Computed values

Calculations on an atomically thin sheet of TiSSe with DFT (LDA) (remark: doubtful) yield an ionization potential of 6.50 eV.